Computed values

Sn4Zn4Te3Se5 [Cmm2] by r²SCAN+rVV10 → ΔE_f -0.40 eV per atom
Cs₄RbKSb₂ [P-6m2] by HSE → ΔE_f -0.44 eV per atom
MgScBi [P4/nmm] by WC (remark: doubtful: it includes the strain energy of another functional's geometry) → ΔE_f -0.44 eV per atom
YZn₂AlGa [P222₁] by r²SCAN-L (remark: doubtful: it includes the strain energy of another functional's geometry) → ΔE_f -0.43 eV per atom
YCdAl₄ [F-43m] by HSE (remark: doubtful: it includes the strain energy of another functional's geometry) → ΔE_f -0.17 eV per atom
Hf₃Zr₃Ru₄Ir₂ [P4/mmm] by SevenNet-l3i5 (machine-learned potential) → ΔE_f -0.77 eV per atom
Ag3TeO3F3 [R3] by r²SCAN → ΔE_f -1.07 eV per atom
SnSeS [P2/m] by HSE (remark: doubtful: it includes the strain energy of another functional's geometry) → ΔE_f -0.16 eV per atom